DFT results

Si–Si bond cleavage by aqueous NH<sub>2</sub>O⁻ at the (100)-like SiH(OH)-Si edge site of the H-terminated Si10 cage cluster, 3 further explicit waters, etchant at 1 mol/L, associative path
functional: LC-ωPBE-D3(BJ)/SMD//B3LYP-D4
remark: this method missed its lab check; the change with temperature is unreliable
log10 k (Eyring, per bond, k in s⁻¹, 80 °C, 1 M etchant): 6.6

cubic Ag (space group Fm-3m), in tension along [211], other stresses relaxed
functional: r2SCAN
remark: not checked against measurements; approximate; only a few wavevectors were tested
true stress at the onset of the first instability (elastic): 4.94 GPa
tensile engineering strain at first instability: 7.6 %

insertion reaction SiCl(CH<sub>3</sub>)<sub>3</sub> + SiHCl → CH<sub>3</sub>SiHClSiCl(CH<sub>3</sub>)CH<sub>3</sub> in the gas phase
functional: ωB97M-V//ωB97X-D3(BJ)
remark: this method missed its lab check on activation energies
enthalpy of activation at 298 K (singlet pathway, from separated reactants): 68.0 kJ mol⁻¹

the reaction Ti(C6H6)* → Ti(cyclo[CCHCHCHCHCH])* + H* on Si/Ti-terminated C54-TiSi2(131) (axes a < b < c)
functional: RPBE//rev-vdW-DF2
remark: this method puts whole depositions too far uphill
energy of reaction with all species adsorbed separately: 0.64 eV